## clean GaN (10-10) facet, reaction Sc (adatom) + Ga (top layer) → Sc (top layer) + Ga (adatom) (an adatom's exchange into the top layer), 1.32 nm² surface cell
r2SCAN+rVV10 results
remark: not checked against measurements
activation energy: 0.40 eV
reverse barrier height Eb,rev: 1.97 eV

## hydroxylated monoclinic ZrO2(-111), with 4.5 bridging OH per nm², carrying the product of O-H* + Ru(tmm)(CO)3 → O-Ru(CO)3(tmm·H)*, reaction Ru(CO)3(tmm·H)* + H2 → RuH(CO)3* + tmm·H2, 1.33 nm² supercell
r2SCAN+rVV10 results
remark: not checked against measurements
activation barrier from the adsorbed state: 1.24 eV
transition-state energy referenced to the reactants at infinite separation: 1.07 eV
final-state energy with products adsorbed, relative to reactants at infinite separation: -0.60 eV
overall energy change of reaction from isolated reactants to isolated products: 0.60 eV
reaction energy from the separated reactants to the separated products, with the surface annealed: -0.66 eV
E_des of the gaseous product: 1.20 eV

## hydrogen-terminated Si(111) surface, reaction PH3(g) + H* → PH2* + H2(g) (exchange with a surface group; the two bonds swap partners) at a surface Si atom, 1.15 nm² surface cell
r2SCAN+rVV10 results
remark: not checked against measurements
activation energy from the adsorbed state: 2.06 eV
apparent barrier referenced to separated reactants: 1.95 eV
reverse barrier from the adsorbed products: 2.28 eV
overall barrier height, largest energy difference between any state and a later, higher one, counting desorption: 2.06 eV

## fluorinated α-Al2O3 (0001) surface with an F coverage of 15.3 nm⁻², ligand transfer F* + Hacac → acac* + HF, which hands acac to a top Al atom (originally bonded to 3 O and 3 F), 1.37 nm² surface cell
r2SCAN+rVV10 results
remark: this method missed its lab check on barriers; a higher saddle may lie on the way; a lower path may exist; a surface atom is also pulled from its site; the saddle may be that of another motion
activation energy from the adsorbed state: 2.04 eV
energy of the TS referenced to the separated reactants: 1.57 eV
reverse barrier from the adsorbed products: 0.00 eV

## H-covered Ge(001)-2×1, reaction GaCl3(g) + H* → GaCl2* + HCl(g) (exchange with a surface group; the two bonds swap partners) at a surface Ge atom, 2.56 nm² cell
ωB97M-V//r2SCAN+rVV10 with a CCSD(T) cluster correction results
remark: not checked against measurements; a lower path may exist
activation energy from the adsorbed state: 1.39 eV
apparent barrier referenced to separated reactants: 0.58 eV
reverse barrier from the adsorbed products: 0.97 eV
overall barrier height, largest energy difference between any state and a later, higher one, counting desorption: 1.39 eV

## clean AlN (10-10) facet, reaction N2H4(g) → N2H3* + H* (dissociative adsorption; N2H3 goes to the Al atom and H to the N atom) at two bonded surface atoms (bare Al and bare N), 1.23 nm² surface cell
RPBE//r2SCAN+rVV10 results
remark: r2SCAN+rVV10 missed its lab check on barriers
activation energy from the adsorbed state: 0.47 eV
apparent barrier referenced to separated reactants: -1.33 eV
reverse barrier height Eb,rev: 1.45 eV

## clean Nb(110) slab, etch step XeF2(g) → F (on 3 Nb) + XeF (on 3 Nb) (XeF2 breaking its Xe-F bond), 1.23 nm² surface cell
r2SCAN+rVV10 results
remark: not checked against measurements; no saddle was found
reaction barrier with respect to the path's starting point: 0.00 eV

## Ru(0001), with a quarter layer of O in hcp hollows (2×2), reaction SiMe3(NMe2) → C5H14NSi* + H* (by C-H scission, on the surface's metal atoms; SiMe3(NMe2) = (dimethylamino)trimethylsilane), 1.01 nm² cell
rev-vdW-DF2//r2SCAN+rVV10 results
remark: r2SCAN+rVV10 missed its lab check on barriers
activation barrier from the adsorbed state: 0.36 eV
transition-state energy referenced to the reactants at infinite separation: -0.54 eV

## otherwise clean Ge(001)-2×1, with its top layer of Si, reaction Cl* + H* → HCl(g) (recombinative desorption) at neighbouring atoms of two dimers in one row (Si-Cl and Si-H), 2.56 nm² cell
RPBE//r2SCAN+rVV10 results
remark: r2SCAN+rVV10 missed its lab check on barriers; a state with two lone dangling bonds may have a lower, spin-polarized form; the saddle may be that of another motion
activation energy: 1.95 eV
reverse barrier from the adsorbed products: 0.01 eV
overall barrier height, largest energy difference between any state and a later, higher one, counting desorption: 1.99 eV

## fluorinated β-Ga2O3(010), with 2.9 terminal F and 8.7 bridging F per nm², etch step HF(g) → F (on 1 Ga) + H (on 1 O) (HF splitting its H-F bond, starting over Ga and O), 1.37 nm² surface cell
rev-vdW-DF2//r2SCAN+rVV10 results
remark: not checked against measurements; a higher saddle may lie on the way; the surface is metastable, as it has a lower form
activation energy from the adsorbed state: 1.00 eV
ΔE‡ measured from the separated reactants: -0.17 eV
back-reaction barrier: 0.22 eV

## Al3O3N in the amorphous state, reaction Al-O + H2O → Al-OH + H-O of one molecule with one Al-O bond, one 1.74 Å bond picked for low TS energy and forming Al–O–Al angles of 117° and 126°, with 3 O and 1 N on the attacked Al and 3 Al on the leaving O
r2SCAN+rVV10 results
remark: barely checked against measurements; a learned potential made the glass; other bonds change too; probably about 0.2 eV too low, to judge by coupled cluster on molecules; the search is unsure in glasses with a metal; includes the molecule's move from another atom, where it may react more easily; the attacked bond doesn't fully break
ΔE‡ relative to the molecule's lowest minimum beside the bond: 0.71 eV

## amorphous Si3N4 with 4.3 NH2 and 4.3 NH per nm², carrying the product of Ru(tmm)(CO)3 → Ru(tmm)(CO)2* + CO, reaction Ru(tmm)(CO)2* + H2 → Ru(tmm)(CO)2(H2) (which leaves the surface), 1.16 nm² cell
ωB97M-V//r2SCAN+rVV10 results
remark: not checked against measurements; a higher saddle may lie on the way; its edge-sharing tetrahedra may be unusually reactive; one patch of a glass that a learned potential made; the slab has a lower form
activation barrier from the adsorbed state: 1.02 eV
transition-state energy referenced to the reactants at infinite separation: 0.90 eV

## model Ru native oxide: disordered RuO2 overlayer on Ru(0001), 3.8 OH per nm², reaction O-H* + SiMe3(NMe2) → O-SiMe3* + HNMe2 (SiMe3(NMe2) = (dimethylamino)trimethylsilane), 1.57 nm² supercell
RPBE//r2SCAN+rVV10 results
remark: r2SCAN+rVV10 missed its lab check on barriers; a structure isn't fully relaxed; includes a change of the surface's moments; includes a rearrangement of the surface; its electronic state is in doubt; one patch of a glass that a learned potential made; other bonds change too
activation barrier from the adsorbed state: 0.97 eV

## Zn2SiO4 in the amorphous state, reaction Si-O + H2O → Si-OH + H-O of one molecule with one Si-O bond, one representative site: d(Si–O) = 1.62 Å, attacked Si neighbors 4 O, leaving O neighbors 1 Si + 2 Zn, ∠Si–O–X = 120°, 141° from this bond
rev-vdW-DF2 on r2SCAN+rVV10 geometries results
remark: barely checked against measurements; a learned potential made the glass; other bonds change too; probably about 0.2 eV too low, to judge by coupled cluster on molecules; the search is unsure in glasses with a metal; the highest of 2 saddles; includes the molecule's move from another atom, where it may react more easily; the attacked bond doesn't fully break
ΔE‡ relative to the molecule's lowest minimum beside the bond: 0.49 eV

## OH-terminated α-cristobalite SiO2(101), 4.9 single SiOH/nm², reaction O-Hf(NEtMe)(OH)2* + H2O → O-Hf(OH)3* + HNEtMe (co-reactant's ligand exchange; following O-H* + Hf(NEtMe)4 → O-Hf(NEtMe)3* + HNEtMe and then O-Hf(NEtMe)3* + H2O → O-Hf(NEtMe)2(OH)* + HNEtMe and then O-Hf(NEtMe)2(OH)* + H2O → O-Hf(NEtMe)(OH)2* + HNEtMe; the grafted Hf is bonded to one O and one OH of the surface), 1.63 nm² surface cell
r2SCAN+rVV10 results
remark: this method missed its lab check on barriers
activation energy from the adsorbed state: 0.17 eV
apparent barrier referenced to separated reactants: -0.59 eV
reverse barrier from the adsorbed products: 1.08 eV
overall barrier height, largest energy difference between any state and a later, higher one, counting desorption: 1.10 eV

## Mo(110) with 3.6×10¹⁴ cm⁻² Cl adsorbed on the terrace, etch step *MoCl2 + *Cl → MoCl3(g) (the Mo is an adatom, and takes Cl from the terrace), 1.12 nm² surface cell
RPBE//r2SCAN+rVV10 results
remark: not checked against measurements; a higher saddle may lie on the way; other bonds change too
activation energy: 1.30 eV
reverse barrier from the adsorbed products: 0.05 eV